Relaxed structures from a DFT study of interstitial O near the interface of monoclinic ZrO2(001) on amorphous SiO2

They can include metastable forms and reference structures, such as a clean host or a free molecule. Learned potentials proposed many of the starting structures, and made any amorphous part.

A periodic cell (O179Si39Zr50, charge +1, net moment 1 μB), relaxed in r2SCAN:
268
Lattice="11.5549 0 0 0.1303 11.6515 0 0 0 26.6745" pbc="T T T"
O 10.614 1.858 0.107
O 0.557 4.121 0.054
O 2.934 8.704 0.104
O 8.052 8.904 0.091
O 3.497 11.421 0.054
O 1.202 6.808 0.227
O 6.271 4.183 0.302
O 2.831 2.302 0.491
O 9.774 5.378 0.524
O 0.634 9.398 0.502
O 7.539 0.292 0.6
Zr 5.777 11.493 0.632
O 5.514 7.071 0.787
Zr 3.583 6.829 1.018
Zr 10.121 9.09 0.981
Zr 0.83 2.267 1.228
Zr 7.878 4.538 1.236
Zr 9.227 0.797 1.393
Zr 4.812 3.214 1.361
Zr 2.472 10.198 1.541
Zr 0.17 5.639 1.585
Zr 6.912 8.057 1.657
O 1.24 0.333 1.783
O 8.435 2.732 1.837
O 3.714 4.922 1.785
O 5.969 9.83 1.897
O 10.789 7.44 2.045
O 5.552 1.486 2.36
O 10.244 10.801 2.422
O 7.846 6.235 2.47
O 0.953 3.832 2.554
O 3.359 8.468 2.593
O 8.733 8.748 2.741
O 10.945 1.776 2.757
O 6.398 4.064 2.841
O 1.789 6.34 2.81
O 3.941 11.075 2.777
O 3.585 2.876 3.226
O 10.426 5.169 3.236
O 8.212 0.569 3.279
O 1.284 9.831 3.272
O 5.97 7.664 3.505
Zr 0.26 0.025 3.671
Zr 7.253 2.337 3.704
Zr 2.703 4.665 3.715
Zr 9.622 7.052 3.74
Zr 4.935 9.456 3.755
Zr 4.055 1.085 4.018
Zr 1.832 8.028 4.129
Zr 8.795 10.417 4.101
Zr 10.986 3.406 4.16
Zr 6.422 5.763 4.17
O 2.002 0.804 4.43
O 4.414 5.449 4.504
O 6.776 10.11 4.508
O 8.98 3.039 4.581
O 11.374 7.601 4.626
O 5.944 1.361 5.055
O 1.343 3.694 5.115
O 8.32 6.007 5.144
O 10.671 10.666 5.074
O 3.713 8.347 5.179
O 11.29 1.502 5.361
O 6.717 3.846 5.423
O 2.137 6.153 5.434
O 9.094 8.483 5.43
O 4.478 10.837 5.371
O 3.664 2.124 5.915
O 1.421 9.101 5.927
O 8.397 11.492 5.936
O 10.619 4.497 5.972
O 6.049 6.715 6.075
Zr 1.652 1.785 6.298
Zr 6.399 11.084 6.321
Zr 8.599 4.127 6.39
Zr 4.008 6.463 6.397
Zr 11.002 8.726 6.39
Zr 10.035 0.453 6.735
Zr 5.403 2.812 6.721
Zr 0.816 5.159 6.787
Zr 7.8 7.449 6.815
Zr 3.184 9.767 6.752
O 2.222 11.575 7.071
O 4.467 4.626 7.168
O 6.88 9.268 7.19
O 9.198 2.344 7.286
O 11.499 6.979 7.338
O 6.33 1.117 7.696
O 1.685 3.45 7.726
O 11.01 10.411 7.679
O 8.676 5.761 7.808
O 4.079 8.083 7.802
O 0.161 1.335 7.961
O 7.142 3.686 8.041
O 4.9 10.647 7.97
O 2.513 6.026 8.068
O 9.486 8.282 8.144
O 2.039 9.401 8.526
O 8.905 0.1 8.571
O 4.349 2.499 8.56
O 11.243 4.796 8.663
O 6.738 7.146 8.726
Zr 1.164 11.237 8.905
Zr 8.037 1.929 8.97
Zr 3.415 4.317 8.985
Zr 5.751 8.938 9.011
Zr 10.393 6.637 9.168
Zr 4.836 0.654 9.286
Zr 0.204 2.972 9.359
Zr 7.234 5.317 9.445
Zr 9.454 9.94 9.427
Zr 2.544 7.667 9.49
O 2.838 0.275 9.676
O 5.215 4.997 9.893
O 7.468 9.615 9.886
O 0.555 7.269 10.089
O 9.793 2.232 10.181
O 6.701 0.914 10.318
O 2.053 3.292 10.288
O 11.313 10.347 10.267
O 9.098 5.484 10.438
O 4.447 7.893 10.438
O 0.61 1.085 10.459
O 7.506 3.399 10.584
O 2.915 5.707 10.628
O 5.197 10.392 10.611
O 9.849 8.122 10.946
O 4.439 1.723 11.078
O 2.104 9.067 11.132
O 9.028 11.079 11.246
O 11.361 3.956 11.275
Zr 2.472 1.372 11.455
Zr 10.576 0.416 11.591
Zr 4.825 6.071 11.63
O 6.837 6.314 11.573
Zr 9.328 3.783 11.697
Zr 7.092 10.618 11.745
Zr 6.241 2.326 11.843
Zr 0.206 8.517 11.868
Zr 1.593 4.726 12.019
Zr 3.813 9.712 11.982
O 2.82 11.365 12.424
O 5.156 4.025 12.503
O 1.534 6.995 12.538
Zr 8.495 7.221 12.554
O 7.589 8.963 12.609
O 2.677 3.073 12.824
O 11.46 10.607 12.782
O 0.582 1.426 12.864
O 7.246 0.778 12.968
O 9.693 1.711 13.027
O 7.722 3.197 13.143
O 9.537 5.149 13.147
O 3.992 7.929 13.069
O 3.401 5.514 13.227
O 5.345 10.793 13.178
O 10.653 7.325 13.399
O 4.872 1.824 13.63
Si 4.097 3.351 13.567
Si 2.774 6.969 13.591
O 0.541 4.951 13.664
Si 8.259 1.798 13.789
Si 10.771 5.774 14.039
O 0.676 0.994 14.092
O 1.386 9.389 14.141
Si 4.91 0.282 14.293
Si 0.431 10.8 14.383
O 8.093 6.954 14.492
O 3.49 0.06 14.992
O 3.996 3.758 15.084
O 2.33 7.192 15.127
O 10.55 10.446 15.075
O 8.091 1.731 15.397
O 5.985 0.285 15.485
O 10.619 5.492 15.624
Si 1.752 8.636 15.581
O 1.22 11.284 15.803
Si 8.19 7.336 16.053
Si 2.768 11.096 16.211
O 9.241 8.547 16.257
O 2.935 9.478 16.299
Si 6.783 1.387 16.354
O 0.367 8.612 16.39
Si 10.526 9.478 16.379
O 5.88 2.72 16.613
Si 4.482 3.564 16.606
O 6.736 7.76 16.573
O 4.626 5.073 17.131
O 8.693 6.172 17.088
Si 10.202 5.604 17.195
O 3.292 2.78 17.365
O 3.068 0.141 17.584
O 4.479 7.71 17.727
O 10.434 10.37 17.698
O 7.153 0.703 17.762
O 11.294 6.595 17.874
Si 5.988 8.316 17.88
O 6.27 9.907 17.912
O 2.388 6.117 18.137
Si 3.999 6.201 18.114
O 10.213 4.316 18.214
Si 2.884 1.562 18.343
O 1.345 1.663 18.801
Si 7.005 11.084 18.761
Si 0.983 6.405 18.895
Si 10.075 10.645 19.238
O 6.524 7.75 19.311
O 8.454 10.691 19.391
O 4.674 5.856 19.543
O 3.914 1.607 19.571
O 10.675 0.369 19.654
O 1.168 7.755 19.736
Si 10.764 4.275 19.774
O 0.577 5.152 19.837
O 5.947 11.425 19.933
Si 0.296 1.411 20.019
O 10.723 9.467 20.147
Si 6.003 6.507 20.201
O 11.092 2.796 20.291
O 7.224 5.466 20.342
O 1.756 10.156 20.532
Si 0.637 8.969 20.627
Si 4.763 0.762 20.652
O 9.695 4.878 20.828
O 1.151 0.926 21.322
O 5.701 1.804 21.441
Si 8.251 5.01 21.509
O 3.784 11.612 21.553
O 5.512 6.924 21.693
Si 2.193 11.264 21.651
O 7.71 3.571 22.092
O 5.211 4.28 22.105
O 0.536 8.513 22.178
Si 6.199 3.02 22.356
Si 5.072 5.77 22.738
O 8.284 6.159 22.683
O 1.781 10.631 23.106
O 3.579 5.904 23.271
Si 0.791 9.381 23.512
O 6.059 2.438 23.873
O 6.063 5.873 24.016
Si 7.479 6.624 24.029
O 10.936 9.898 24.084
O 7.252 8.205 24.282
O 10.231 0.699 24.398
O 1.759 4.631 24.436
O 11.314 3.011 24.477
O 8.413 10.472 24.545
O 3.555 1.444 24.622
Si 3.25 5.166 24.677
O 1.392 8.432 24.669
O 10.866 5.559 24.808
Si 4.848 2.423 24.921
Si 9.93 10.858 24.875
O 4.213 3.899 25.022
Si 0.355 4.375 25.116
Si 11.199 1.626 25.256
O 8.29 6.067 25.326
Si 7.403 9.456 25.316
O 1.15 1.084 25.705
O 6.067 10.246 25.749
Si 9.822 6.271 25.813
O 3.459 6.183 25.862
Si 2.785 1.099 26.008
O 10.264 7.783 26.067
Si 1.431 8.284 26.265
O 5.298 1.833 26.382
O 10.073 10.867 26.499

A periodic cell (O179Si39Zr50, charge +2), relaxed in r2SCAN:
268
Lattice="11.5549 0 0 0.1303 11.6515 0 0 0 26.6745" pbc="T T T"
O 10.614 1.849 0.116
O 0.558 4.106 0.058
O 2.95 8.681 0.109
O 8.06 8.897 0.087
O 3.502 11.408 0.057
O 1.208 6.795 0.237
O 6.278 4.156 0.289
O 2.847 2.292 0.482
O 9.782 5.37 0.523
O 0.65 9.388 0.505
O 7.555 0.291 0.582
Zr 5.796 11.488 0.593
O 5.526 7.06 0.788
Zr 3.595 6.812 1.029
Zr 10.133 9.08 0.975
Zr 0.84 2.256 1.226
Zr 7.882 4.532 1.224
Zr 4.815 3.194 1.326
Zr 9.237 0.788 1.389
Zr 2.486 10.185 1.541
Zr 0.178 5.626 1.581
Zr 6.919 8.06 1.648
O 1.257 0.325 1.792
O 8.449 2.731 1.842
O 3.741 4.907 1.804
O 5.969 9.833 1.891
O 10.804 7.433 2.049
O 5.561 1.485 2.336
O 10.257 10.797 2.428
O 7.857 6.234 2.46
O 0.969 3.824 2.556
O 3.37 8.464 2.602
O 8.744 8.746 2.739
O 10.963 1.768 2.766
O 6.413 4.064 2.833
O 1.807 6.332 2.815
O 3.941 11.067 2.796
O 3.588 2.857 3.221
O 10.437 5.16 3.238
O 8.212 0.561 3.269
O 1.294 9.822 3.279
O 5.981 7.664 3.502
Zr 0.278 0.015 3.671
Zr 7.267 2.337 3.687
Zr 2.726 4.654 3.708
Zr 9.638 7.048 3.73
Zr 4.948 9.454 3.755
Zr 4.067 1.08 4.01
Zr 1.847 8.021 4.129
Zr 8.81 10.416 4.094
Zr 11.009 3.4 4.155
Zr 6.436 5.762 4.151
O 2.018 0.793 4.448
O 4.43 5.446 4.51
O 6.791 10.11 4.516
O 9.001 3.017 4.592
O 11.388 7.601 4.635
O 5.956 1.359 5.051
O 1.361 3.686 5.125
O 8.331 6.005 5.131
O 10.685 10.661 5.08
O 3.724 8.347 5.186
O 11.311 1.501 5.383
O 6.735 3.842 5.411
O 2.152 6.148 5.443
O 9.109 8.486 5.43
O 4.492 10.833 5.386
O 3.683 2.123 5.925
O 1.439 9.101 5.946
O 8.415 11.513 5.93
O 10.639 4.51 5.96
O 6.065 6.727 6.065
Zr 1.678 1.775 6.301
Zr 6.417 11.096 6.314
Zr 8.624 4.127 6.366
Zr 4.027 6.472 6.384
Zr 11.018 8.735 6.385
Zr 10.049 0.456 6.734
Zr 5.425 2.816 6.706
Zr 0.838 5.144 6.779
Zr 7.811 7.459 6.792
Zr 3.195 9.778 6.759
O 2.232 11.577 7.097
O 4.494 4.631 7.167
O 6.909 9.288 7.195
O 9.247 2.367 7.332
O 11.538 6.978 7.349
O 6.361 1.135 7.71
O 1.714 3.444 7.742
O 11.023 10.422 7.68
O 8.699 5.774 7.779
O 4.089 8.091 7.806
O 0.178 1.335 8.01
O 7.161 3.697 8.014
O 4.922 10.666 7.986
O 2.539 6.023 8.079
O 9.517 8.285 8.152
O 8.903 0.11 8.562
O 4.39 2.518 8.581
O 2.065 9.417 8.577
O 11.24 4.762 8.65
O 6.75 7.158 8.704
Zr 1.18 11.256 8.948
Zr 8.041 1.935 8.963
Zr 3.463 4.328 8.976
Zr 5.778 8.956 9
Zr 10.429 6.633 9.128
Zr 4.858 0.673 9.305
Zr 0.26 2.956 9.363
Zr 7.251 5.324 9.379
Zr 9.471 9.963 9.412
Zr 2.589 7.664 9.476
O 2.856 0.32 9.698
O 5.25 5.05 9.88
O 7.483 9.598 9.907
O 0.593 7.179 10.129
O 6.739 0.923 10.34
O 9.786 2.182 10.323
O 2.095 3.305 10.295
O 11.306 10.398 10.251
O 9.106 5.517 10.381
O 4.482 7.912 10.435
O 0.636 1.109 10.564
O 7.5 3.452 10.555
O 2.972 5.718 10.649
O 5.202 10.402 10.63
O 9.887 8.105 10.998
O 4.497 1.697 11.126
O 11.403 4.015 11.25
O 2.115 8.957 11.186
O 9.009 11.107 11.207
Zr 2.516 1.382 11.507
Zr 10.526 0.411 11.632
Zr 9.348 3.887 11.588
Zr 4.919 6.112 11.621
O 6.904 6.374 11.607
Zr 7.079 10.618 11.749
Zr 6.322 2.313 11.88
Zr 0.242 8.364 11.876
Zr 1.677 4.719 11.963
Zr 3.815 9.718 11.991
O 2.708 11.313 12.401
O 5.341 4.095 12.521
Zr 8.523 7.274 12.623
O 1.591 6.84 12.651
O 7.602 9.002 12.668
O 11.396 10.471 12.714
O 2.822 3.135 12.768
O 0.547 1.957 12.902
O 7.195 0.679 13.033
O 8.076 2.934 13.02
O 4.031 7.9 13.056
O 9.501 5.122 13.162
O 5.251 10.843 13.208
O 3.535 5.459 13.277
O 9.781 1.025 13.436
O 10.703 7.217 13.423
O 5.021 1.961 13.636
Si 4.198 3.513 13.57
O 0.535 4.806 13.658
Si 2.883 6.907 13.65
Si 8.34 1.548 13.868
O 0.454 2.616 13.953
Si 10.753 5.669 14.061
O 1.195 9.101 14.112
Si 4.912 0.409 14.276
Si 0.201 10.431 14.274
O 8.174 7.022 14.574
O 3.411 0.437 14.845
O 4.005 3.768 15.116
O 10.445 10.07 15.115
O 1.052 11.543 15.068
O 2.508 7.197 15.202
O 7.996 1.715 15.44
O 5.866 0.312 15.561
O 10.647 5.371 15.64
Si 1.789 8.596 15.582
Si 2.501 11.372 15.82
O 2.815 9.774 15.984
Si 8.199 7.234 16.173
Si 6.704 1.408 16.417
O 0.498 8.579 16.534
Si 10.565 9.298 16.545
O 9.313 8.331 16.612
O 5.841 2.761 16.692
Si 4.458 3.622 16.655
O 6.75 7.701 16.661
O 4.603 5.148 17.14
O 8.638 5.935 17.061
Si 10.179 5.461 17.212
O 2.413 0.379 17.258
O 3.251 2.894 17.438
O 4.418 7.785 17.688
O 10.548 10.373 17.719
O 7.091 0.731 17.821
O 11.217 6.518 17.878
Si 5.946 8.352 17.894
O 6.262 9.937 17.887
O 2.328 6.156 18.111
Si 3.939 6.271 18.107
O 10.245 4.188 18.237
Si 2.725 1.608 18.259
Si 7.011 11.076 18.784
Si 0.924 6.386 18.898
O 1.324 1.894 18.982
Si 10.111 10.678 19.249
O 3.898 1.198 19.266
O 8.491 10.688 19.331
O 6.425 7.835 19.357
O 10.689 0.417 19.642
O 4.58 5.958 19.557
O 1.086 7.753 19.714
Si 10.735 4.25 19.823
O 0.549 5.134 19.856
O 6.026 11.348 20.037
Si 0.263 1.466 20.132
Si 5.919 6.576 20.229
O 10.717 9.513 20.195
O 7.137 5.528 20.32
O 11.014 2.812 20.475
O 1.758 10.138 20.543
Si 4.726 0.689 20.553
Si 0.624 8.967 20.644
O 9.614 4.925 20.768
O 5.516 1.93 21.213
O 1.108 0.891 21.398
Si 8.171 5.018 21.459
O 3.765 11.628 21.541
O 5.458 6.974 21.732
Si 2.187 11.243 21.67
O 7.614 3.559 21.977
O 5.145 4.336 22.089
Si 6.091 3.031 22.232
O 0.541 8.487 22.186
O 8.236 6.122 22.672
Si 5.032 5.806 22.765
O 1.811 10.588 23.124
O 3.546 5.939 23.315
Si 0.807 9.349 23.523
O 5.965 2.354 23.715
O 6.037 5.875 24.036
Si 7.466 6.6 24.029
O 10.959 9.879 24.099
O 7.265 8.185 24.277
O 10.238 0.682 24.4
O 1.761 4.579 24.438
O 11.293 2.999 24.484
O 8.43 10.451 24.538
O 3.519 1.41 24.6
Si 3.244 5.13 24.686
O 1.404 8.394 24.676
Si 4.829 2.376 24.848
O 10.879 5.554 24.81
Si 9.945 10.839 24.875
O 4.228 3.864 24.973
Si 0.352 4.357 25.117
Si 11.195 1.614 25.262
O 8.295 6.045 25.319
Si 7.418 9.438 25.303
O 1.144 1.079 25.726
O 6.079 10.23 25.73
Si 9.826 6.259 25.809
O 3.455 6.101 25.908
Si 2.783 1.082 26.005
O 10.266 7.772 26.072
O 5.311 1.807 26.313
Si 1.444 8.267 26.271
O 10.084 10.854 26.502

A periodic cell (O179Si39Zr50), relaxed in r2SCAN:
268
Lattice="11.5549 0 0 0.1303 11.6515 0 0 0 26.6745" pbc="T T T"
O 10.609 1.863 0.1
O 0.552 4.127 0.053
O 2.926 8.712 0.103
O 8.046 8.908 0.092
O 3.495 11.427 0.053
O 1.198 6.813 0.224
O 6.265 4.196 0.303
O 2.822 2.308 0.489
O 9.767 5.382 0.523
O 0.625 9.403 0.501
O 7.532 0.295 0.599
Zr 5.768 11.499 0.648
O 5.503 7.082 0.785
Zr 3.573 6.836 1.021
Zr 10.113 9.095 0.986
Zr 0.822 2.272 1.23
Zr 7.872 4.542 1.241
Zr 9.22 0.803 1.394
Zr 4.809 3.223 1.371
Zr 2.465 10.203 1.546
Zr 0.164 5.645 1.59
Zr 6.904 8.058 1.664
O 1.233 0.338 1.775
O 8.427 2.734 1.829
O 3.706 4.929 1.778
O 5.966 9.834 1.898
O 10.781 7.445 2.04
O 5.544 1.485 2.359
O 10.235 10.804 2.414
O 7.838 6.237 2.471
O 0.947 3.836 2.552
O 3.352 8.47 2.591
O 10.934 1.781 2.746
O 8.726 8.751 2.741
O 6.39 4.065 2.842
O 1.783 6.344 2.808
O 3.939 11.078 2.773
O 3.586 2.885 3.227
O 10.421 5.177 3.232
O 8.207 0.575 3.277
O 1.279 9.838 3.27
O 5.962 7.667 3.506
Zr 0.251 0.033 3.671
Zr 7.246 2.342 3.714
Zr 2.696 4.671 3.723
Zr 9.616 7.059 3.747
Zr 4.929 9.461 3.763
Zr 4.048 1.091 4.025
Zr 1.827 8.033 4.138
Zr 8.783 10.421 4.107
Zr 10.977 3.41 4.163
Zr 6.415 5.765 4.182
O 1.994 0.814 4.417
O 4.408 5.451 4.502
O 6.766 10.114 4.506
O 8.97 3.052 4.568
O 11.368 7.606 4.62
O 5.938 1.367 5.052
O 1.337 3.701 5.11
O 8.317 6.014 5.143
O 10.663 10.675 5.065
O 3.71 8.353 5.179
O 11.28 1.509 5.339
O 6.711 3.85 5.426
O 2.134 6.16 5.433
O 9.089 8.488 5.429
O 4.472 10.844 5.369
O 3.657 2.126 5.912
O 1.415 9.103 5.923
O 8.385 11.489 5.933
O 10.612 4.496 5.967
O 6.045 6.714 6.076
Zr 1.639 1.793 6.297
Zr 6.388 11.086 6.335
Zr 8.589 4.13 6.401
Zr 4.002 6.46 6.412
Zr 10.994 8.729 6.399
Zr 10.024 0.461 6.733
Zr 5.395 2.811 6.734
Zr 0.807 5.167 6.797
Zr 7.797 7.45 6.829
Zr 3.182 9.767 6.762
O 2.219 11.578 7.05
O 4.461 4.626 7.171
O 6.871 9.268 7.186
O 9.17 2.339 7.26
O 11.493 6.987 7.33
O 6.311 1.113 7.695
O 1.679 3.454 7.719
O 11.003 10.417 7.666
O 8.668 5.759 7.809
O 4.079 8.078 7.801
O 0.151 1.348 7.918
O 7.133 3.686 8.048
O 4.889 10.642 7.973
O 2.507 6.021 8.071
O 9.483 8.288 8.146
O 2.035 9.4 8.52
O 8.906 0.107 8.566
O 4.338 2.501 8.561
O 11.235 4.81 8.648
O 6.737 7.146 8.727
Zr 1.153 11.247 8.884
Zr 8.032 1.932 8.982
Zr 3.403 4.314 9.002
Zr 5.75 8.94 9.021
Zr 10.386 6.644 9.185
Zr 4.809 0.656 9.312
Zr 0.191 2.982 9.359
Zr 9.462 9.954 9.444
Zr 7.222 5.317 9.466
Zr 2.538 7.671 9.504
O 2.817 0.265 9.667
O 5.202 4.99 9.899
O 7.476 9.611 9.878
O 9.785 2.288 10.127
O 0.557 7.261 10.079
O 6.698 0.913 10.312
O 2.042 3.288 10.289
O 11.336 10.332 10.252
O 0.574 1.091 10.384
O 9.083 5.497 10.45
O 4.457 7.884 10.437
O 7.492 3.396 10.596
O 2.908 5.705 10.644
O 5.212 10.387 10.61
O 9.851 8.114 10.941
O 4.423 1.712 11.092
O 2.124 9.033 11.135
O 11.35 3.988 11.258
O 9.041 11.074 11.254
Zr 2.4 1.331 11.489
Zr 10.652 0.383 11.643
O 6.821 6.298 11.574
Zr 9.325 3.75 11.708
Zr 4.808 6.054 11.657
Zr 7.116 10.613 11.748
Zr 6.218 2.309 11.847
Zr 0.21 8.524 11.885
Zr 1.582 4.705 12.034
Zr 3.848 9.672 11.988
O 2.896 11.318 12.397
O 5.134 4.009 12.516
Zr 8.5 7.198 12.537
O 1.525 6.997 12.567
O 7.592 8.939 12.592
O 0.641 1.303 12.717
O 2.657 3.056 12.829
O 11.456 10.502 12.771
O 7.245 0.771 12.966
O 9.675 1.749 12.985
O 9.527 5.134 13.149
O 4.018 7.871 13.063
O 7.69 3.199 13.156
O 3.376 5.491 13.249
O 5.374 10.755 13.198
O 10.641 7.311 13.4
O 4.853 1.792 13.637
Si 4.076 3.314 13.569
Si 2.771 6.956 13.609
O 0.531 4.939 13.676
Si 8.256 1.802 13.776
Si 10.76 5.763 14.038
O 0.746 0.864 14.069
O 1.474 9.452 14.168
Si 4.901 0.246 14.3
Si 0.506 10.883 14.384
O 8.086 6.938 14.483
O 10.598 10.484 15.05
O 3.626 11.648 15.012
O 3.982 3.723 15.088
O 2.351 7.218 15.144
O 8.099 1.722 15.388
O 5.984 0.282 15.489
O 10.604 5.484 15.626
Si 1.771 8.669 15.596
O 1.212 11.275 15.915
Si 8.203 7.363 16.028
O 9.243 8.584 16.187
Si 6.792 1.384 16.343
Si 10.543 9.503 16.327
Si 2.765 11.094 16.259
O 0.358 8.598 16.36
O 2.935 9.473 16.388
O 5.897 2.723 16.611
Si 4.498 3.566 16.599
O 6.749 7.782 16.561
O 4.649 5.087 17.097
O 8.711 6.227 17.1
Si 10.205 5.622 17.195
O 3.32 2.813 17.405
O 3.136 0.164 17.605
O 4.5 7.706 17.739
O 10.417 10.351 17.679
O 7.162 0.707 17.759
O 11.323 6.588 17.867
Si 6.008 8.317 17.877
O 6.281 9.908 17.929
O 2.413 6.104 18.15
Si 4.023 6.194 18.102
O 10.195 4.34 18.226
Si 2.913 1.578 18.358
O 1.367 1.668 18.799
Si 7.016 11.094 18.761
Si 1.003 6.396 18.893
Si 10.085 10.639 19.214
O 6.552 7.736 19.303
O 8.465 10.703 19.397
O 4.708 5.827 19.524
O 10.695 0.36 19.629
O 3.92 1.635 19.608
O 1.181 7.743 19.743
Si 10.768 4.276 19.774
O 0.586 5.145 19.835
O 5.957 11.44 19.933
Si 0.307 1.408 20.001
O 10.735 9.465 20.132
Si 6.024 6.494 20.187
O 11.093 2.789 20.274
O 7.246 5.455 20.347
O 1.768 10.149 20.53
Si 0.645 8.966 20.619
Si 4.773 0.767 20.664
O 9.715 4.87 20.854
O 1.155 0.922 21.312
O 5.717 1.791 21.471
Si 8.266 5.009 21.522
Si 2.198 11.263 21.645
O 3.791 11.606 21.557
O 5.517 6.914 21.676
O 7.718 3.575 22.112
O 5.217 4.274 22.104
O 0.534 8.517 22.173
Si 6.208 3.021 22.372
Si 5.073 5.768 22.727
O 8.289 6.168 22.688
O 1.779 10.633 23.102
O 3.58 5.906 23.26
Si 0.785 9.386 23.507
O 6.064 2.455 23.893
O 6.062 5.879 24.007
Si 7.476 6.633 24.029
O 10.929 9.906 24.073
O 7.243 8.213 24.283
O 10.228 0.705 24.394
O 1.753 4.652 24.434
O 11.32 3.015 24.473
O 8.407 10.476 24.543
O 3.556 1.454 24.625
Si 3.247 5.181 24.675
O 1.383 8.44 24.668
O 10.855 5.559 24.806
Si 4.844 2.436 24.932
Si 9.925 10.863 24.872
O 4.205 3.91 25.019
Si 0.352 4.383 25.116
Si 11.199 1.63 25.253
O 8.283 6.075 25.326
Si 7.396 9.465 25.322
O 1.148 1.082 25.695
Si 9.817 6.277 25.815
O 6.06 10.256 25.751
O 3.458 6.204 25.852
Si 2.781 1.104 26.009
O 10.259 7.789 26.062
Si 1.423 8.291 26.265
O 5.292 1.846 26.391
O 10.069 10.871 26.493
